Simulation summary

[DFT-PBEsol] Tl2SiF6 (Fm-3m): ΔEf = -2.65 eV per atom
[DFT-r2SCAN] TiSnS3Se (#156) (remark: doubtful: it includes the strain energy of another functional's geometry): ΔEf = -0.92 eV per atom
[DFT-PBE] ordered W1.2Mo0.8Ni (#136): ΔEf = 0.04 eV per atom
[PET-OMat-S (machine-learned potential)] Zr3Cd (#221): ΔEf = -0.09 eV per atom
[DFT-PBE] TaNi4As2 (#136): ΔEf = -0.25 eV per atom
[DFT-PBE] CoPdNi2Ge4 (#6): ΔEf = -0.26 eV per atom
[DFT (LDA)] Ge2SbInTe5 (#156): ΔEf = -0.14 eV per atom
[DFT-PBE] CaIn2Se4 (I-4): ΔEf = -0.94 eV per atom
[DFT-PBEsol] Si5C4Ge (R3m): ΔEf = -0.01 eV per atom
[PET-OMat-S (machine-learned potential)] LiAc4HgGe2 (#166): ΔEf = -0.42 eV per atom
[DFT-PBE] In3B3P4As2 (Cm): ΔEf = 0.14 eV per atom
[DFT-PBE] BaCaSn2O6 (#99): ΔEf = -2.13 eV per atom